Calculated properties

Within r²SCAN, ZrTa2MoB4 (space group Pmm2) is found to have a resistivity ρ at 300 K of 24.8 μΩ-cm. BaSrB2S5 (space group P1) was studied in RS-DDH, where its calculated energy band gap equals 4.33 eV. Within DFT-LDA, LaY5Sc2O12 (space group P1) (remark: doubtful) is found to have a hole conductivity effective mass (directional harmonic mean) of 3.159 m₀. CoPt5 (space group P-62m) was studied in GGA-PBEsol, where its V/N equals 14.5 Å³ per atom. Within r²SCAN, YAg2Zn2 (space group I4/mmm) is found to have a density of states within about 0.2 eV of the Fermi energy of 0.494 states/eV per atom. GaSb3SeTe5 (space group Pm) was studied in rev-vdW-DF2, where its enthalpy of formation equals -0.19 eV/atom. Within HSE, CdNi2Ga (space group P4/mmm) is found to have a softest optical mode frequency at q = 0 (negative if unstable) of 106.0 cm^-1. Within r²SCAN, Ca3AuN (space group Pm-3m) (-2.4% uniaxial strain along [001]) is found to have a density of states within about 0.2 eV of the Fermi energy of 0.494 states/eV per atom, a strain energy per atom of 4.630 meV atom⁻¹ and a longitudinal stress in uniaxial tension (+) or compression (−) of -2.844 GPa. Within rVV10, PbP2Te4 (space group R-3m) (on the lattice of PbAs2Te4) is found to have a softest optical mode frequency at q = 0 (negative if unstable) of -94.44 cm^-1. Within revTPSS, Y3BiO4Se2 (space group Amm2) (remark: doubtful: it includes the strain energy of another functional's geometry) is found to have an enthalpy of formation of -2.65 eV/atom. Within MACE-MPA-0 (machine-learned potential), IrPt3Sn8 (space group Pm-3m) is found to have an enthalpy of formation of -0.43 eV/atom. Within r²SCAN, MgHg2O3 (space group Immm) (remark: doubtful: it relaxed to a cell whose proportions differ from the given one's by over 8%) is found to have a V/N of 13.3 Å³ per atom. InGaPSb (space group R3m) (on the lattice of InGaAsSb) was studied in PET-MAD-S 1.6 (machine-learned potential) (remark: without LO-TO splitting), where its highest Γ-point phonon frequency equals 326 cm^-1. W2Co6Al3Cu (space group I4mm) was studied in PET-OMat-S (machine-learned potential), where its enthalpy of formation equals -0.25 eV/atom. Within PBEsol+DMFT, VAlO2 (space group R-3m) is found to have a maximum PM-phase persistent d-shell moment of 1.202 Bohr magnetons, a largest instantaneous d-electron local moment of 1.986 Bohr magnetons and a quasiparticle mass enhancement 1/Z of 2.811. Within HSE, GaAlPSb (space group R3m) is found to have a calculated smallest direct gap of 1.063 eV and a hole conductivity effective mass (directional harmonic mean) of 0.173 m₀.